Calculated properties

Q: What does PBEsol ΔSCF on r2SCAN+rVV10 geometries give for a surface O atom (bonded to H and 2 Hf; 0.1 Å above the adsorbate-free surface's top heavy atom) beside reacted hexafluoroacetylacetone (enol) (split into C5HF6O2 (on Hf) and H (on O)) on bare monoclinic HfO2(-111) (coverage 0.76 per nm²) (remark: its lab check passed, but had no case like this; other products may be lower)?
A: The core-level O 1s binding energy (from the vacuum level of the adsorbate-free surface, calibrated to one measured line) is 537.12 eV and the core-level O 1s binding-energy shift (relative to the substrate's own line) is 1.47 eV.

Task: estimate the PBEsol ΔSCF on r2SCAN+rVV10 geometries result for an O atom (in C6H20GeHfN3O3; bonded to Ge and Hf; accepting an H bond from O) of the adsorbed product of the step Ge-O-H* + Hf(NMe2)4 → Ge-O-Hf(NMe2)3* + HNMe2 (earlier: GeCl4 binds at O-H and loses Cl as HCl, then H2O replaces the grafted group's Cl with OH, releasing HCl (three times)) on α-cristobalite SiO2(101) with 4.9 single silanols per nm² (coverage 0.61 per nm²) (remark: its lab check passed, but had no case like this; the product may have lower forms).
Answer: core-level O 1s binding energy (from the vacuum level of the adsorbate-free surface, calibrated to one measured line) 536.38 eV and core-level O 1s binding-energy shift (relative to the substrate's own line) -1.56 eV

Task: estimate the PBEsol ΔSCF on r2SCAN+rVV10 geometries result for a surface O atom (bonded to 2 Al, and to Ti of the adsorbate; level with the adsorbate-free surface's top heavy atom) beside the adsorbed product of the step O-H* + Ti(OiPr)4 → O-Ti(OiPr)3* + iPrOH on hydroxylated α-Al₂O₃(0001) termination with 15.3 μ-OH/nm² (coverage 0.73 per nm²) (remark: its lab check passed, but had no case like this; the product may have lower forms).
Answer: core-level O 1s binding energy (from the vacuum level of the adsorbate-free surface, calibrated to one measured line) 533.68 eV and core-level O 1s binding-energy shift (relative to the substrate's own line) -0.66 eV

Q: What does PBEsol ΔSCF on r2SCAN+rVV10 geometries give for a surface O atom (bonded to 2 Ga, and to Cl of the adsorbate; 0.3 Å below the adsorbate-free surface's top heavy atom) beside intact adsorbed Cl2 on bare a-InGaZnO₄ (coverage 0.86 per nm²) (remark: its lab check passed, but had no case like this; one small patch, and a learned potential made the glass; partly dissociated, with a bond stretched by over 18%; at best metastable, as a reacted form is lower)?
A: The core-level O 1s binding energy (from the vacuum level of the adsorbate-free surface, calibrated to one measured line) is 537.23 eV and the core-level O 1s binding-energy shift (relative to the substrate's own line) is 1.14 eV.